A (0001)-oriented surface of niobium gallium carbide [R3m, No. 160] (Nb-terminated, with C beneath) was studied in r2SCAN, where its work function Φ equals 4.70 eV.
Within r2SCAN, a (20-1)-oriented surface of lanthanum silver fluoride (LaAg2F6) [C2/m, No. 12] (F-terminated, with Ag, F and F beneath) is found to have a mean of the two principal surface stresses (tension positive) of -0.1 N/m.
Within HSE06, the (0001) surface of CaTi4(PO4)6 [R-3] (ending in Ti over 3 O, from the bulk band edges) is found to have a valence band maximum below the vacuum level of 9.80 eV.
Within r2SCAN, a neutral vacancy on the La sublattice (V_La) in La-Ni-In compound LaNi2In [Pmma, No. 51] (La-rich conditions) is found to have a formation energy E_f of 3.15 eV.